Computed values

Q: What does SCAN give for SiCO4 (C2221, orthorhombic)?
A: The calculated maximum gap around the Fermi energy is 7.000 eV and the calculated energy gap between occupied and unoccupied states is 7.000 eV.

Task: estimate the PBEsol result for a (11-20) film of InBP2 (about 7 Å thick (on the ordered crystal's own axes), with Sb for the outermost P).
Answer: calculated smallest valence-to-conduction band gap at the same k-point 0.527 eV